First-principles data

Compound; Case; Functional; Remark; Isotropic hyperfine parameter A_iso of ¹⁴N [MHz]; Nitrogen-14 anisotropic hyperfine parameter (A∥ − a)/2 [MHz]
w-AlN; vacancy-Zn pair (V(N)–Zn(Al)), charge -1, spin 1/2, about Cs symmetry, nucleus: N with 4 Al at 1.88 to 1.90 Å, 3.72 Å from the atom with the most spin, mean of 2 alike; r2SCAN on HSE06 geometries; in a test radical the isotropic part was over 25% off the all-electron value; 14.4; 1.48